First-principles data

InGa3Se2S2 (P3m1), at 1.5 GPa by HSE06@PBE => calculated smallest direct gap 1.748 eV